r²SCAN ΔSCF on HSE06 geometries predicts that a Hf atom (bonded to 7 O at 2.04 to 2.48 Å; 4.6 Å from the defect's centre; 1.2 Å into the monoclinic HfO2 from the interface) at interstitial H (charge +1; 0.6 Å into the amorphous SiO2 from the interface) in a stack of amorphous SiO2 with a monoclinic HfO2(001) overlayer (remark: atoms' shifts narrowly missed their lab check; one small model of the interface; the frozen core made Hf's shifts 21% too large in test molecules) has a Hf 4f binding energy shift with respect to the average peak position within the monoclinic HfO2 without the defect of 0.82 eV.